First-principles data

compound & symmetry & system & method & remark & result \\
\hline
FeCo3 & P63/mmc, hexagonal & - & GGA-PBEsol & - & DOS within ~0.2 eV of E_F 1.178 states/eV per atom; spin polarisation near the Fermi level -55.43 %; maximum spin magnetic moment on a single atom 2.441 μ_B; MAE (positive for easy axis) -0.208 meV/atom; magnetocrystalline anisotropy energy density (positive for an easy axis) -3.148 MJ/m³; M_orb for the most magnetic atomic species 0.052 μ_B \\
BaCd3O4 & Cmmm, orthorhombic & - & WC & - & DOS within ~0.2 eV of E_F 0.158 states/eV per atom \\
Co3MoB2 & P6/mmm, hexagonal & fixed NbCo3B2 cell & TASK & doubtful & DOS within ~0.2 eV of E_F 0.668 states/eV per atom \\
Cr4BC & I422, tetragonal & (001)-plane biaxial strain: +1.6%, cell clamped out of plane & M11-L & - & DOS within ~0.2 eV of E_F 0.756 states/eV per atom \\
Ga4CuIr3La2 & P-4m2, tetragonal & +1% biaxial strain parallel to (110) & HSEsol & - & DOS within ~0.2 eV of E_F 0.563 states/eV per atom; strain energy per atom 0.983 meV/atom; average of the two in-plane principal stresses (tension taken as positive) 0.838 GPa \\
Ag2Cu7 & P-31m & on the lattice of Ni2Cu7 & r²SCAN & - & DOS within ~0.2 eV of E_F 0.246 states/eV per atom \\
ordered Nb3Al0.5Ga0.5 & Pm-3, cubic & - & HSE03 & - & DOS within ~0.2 eV of E_F 1.096 states/eV per atom \\
Pb2Fe2Ca2C & C2/m, monoclinic & -3% biaxial strain parallel to (001) & GGA-PBEsol & - & DOS within ~0.2 eV of E_F 0.589 states/eV per atom; strain energy per atom 10.83 meV/atom; average of the two in-plane principal stresses (tension taken as positive) -2.824 GPa \\